Computed values

When B1 thorium monocarbide is calculated with r2SCAN, the a-axis length is 5.363 Å, the ρ is 10.51 g/cm³, the average distance from each atom to its closest neighbor is 2.681 Å and the shortest nearest-neighbor distance is 2.681 Å. In experiments on it, a = 5.34 Å (fcc) and the density is 10.7 g/cm³. When neutral antisite Sc on the Cu sublattice in ScNi₄Cu (F4̄3m) (24-atom cell, from the pure elements) is calculated with PBEsol (remark: doubtful), the defect formation enthalpy ΔHf is -1.6 eV. We ran LDA on a neutral N-site vacancy (next to 1 Ga and 3 In) in In₄GaAlN₆ (P3) (36-atom cell, from the pure elements) (remark: doubtful: it includes the strain energy of another functional's geometry) and found that its defect formation enthalpy ΔHf is 2.1 eV. We ran LDA on a neutral In-site vacancy in spinel magnesium indium selenide (28-atom cell, from the pure elements) (remark: doubtful: it includes the strain energy of another functional's geometry) and found that its defect formation enthalpy ΔHf is 4.7 eV.